DFT results

Compound & Case & Theory & r(Cl–La) for the newly formed bond, product [Å] \\
\hline
LaF3(0001) & ligand transfer F* + SOCl2 → Cl* + SOFCl, which hands Cl to a top La atom (originally bonded to 9 F), 1.33 nm² cell & r²SCAN+rVV10 & 2.92 \\